First-principles data

r²SCAN+rVV10 gives tetragonal TeZr3 in #82 a shear modulus of 44 GPa and a Young's modulus of 117 GPa.